DFT results

Formula  Space group  System  Functional  Result
Ta4FeCo  I422, No. 97  [110], [001] shear strain component = +3%  PBEsol  lowest optical phonon at the zone centre (negative if imaginary) 92.24 cm⁻¹
CsYHgF6  P312, No. 149  uniaxial strain ∥ [0001]: -1%  PBEsol  lowest optical phonon at the zone centre (negative if imaginary) 50.28 cm⁻¹; mean electronic relative permittivity 2.216; long-wavelength refractive index (mean over directions) 1.489; birefringence (extraordinary less ordinary index) -0.086
Sc2AlN3  Pmmn  -  r2SCAN  lowest optical phonon at the zone centre (negative if imaginary) -84.88 cm⁻¹
TiSiC2  P-4m2, No. 115  uniaxial ε_[001] = +2%, ε⊥ = 0  PBEsol  lowest optical phonon at the zone centre (negative if imaginary) 135.8 cm⁻¹